Calculated properties

## fourth transition state in the aqueous cleavage of the Si-N bond of Si(NH2)F2-N(SiH3)2 (a cluster model of silicon nitride) by OH⁻ with N(CH3)4⁺, 3 further explicit waters, etchant at 1 mol/L, its parts already together, associative path; at this point: Si-N breaks
B3LYP-D4/C-PCM results
silicon–nitrogen separation along the bond to the leaving group: 2.549 Å
magnitude of the imaginary frequency ν‡: 91 1/cm